Calculated properties

* gaseous NFBr, name: bromofluoronitrogen: binary-encounter-Bethe (BEB) theory on G0W0 levels//ωB97X-D3(BJ) (remark: not checked against measurements) total cross section for ionization by electron impact at 100 eV 6.59 Å², total cross section for ionization by electron impact at 200 eV 5.45 Å², total cross section for ionization by electron impact at 500 eV 3.32 Å², total cross section for ionization by electron impact at 1000 eV 2.04 Å²
* gaseous InCl2(OMe), name: dichloro(methoxo)indium: binary-encounter-Bethe (BEB) theory on G0W0 levels//ωB97X-D3(BJ) (remark: not checked against measurements) total cross section for ionization by electron impact at 100 eV 15.0 Å², total cross section for ionization by electron impact at 200 eV 12.2 Å², total cross section for ionization by electron impact at 500 eV 7.34 Å², total cross section for ionization by electron impact at 1000 eV 4.51 Å²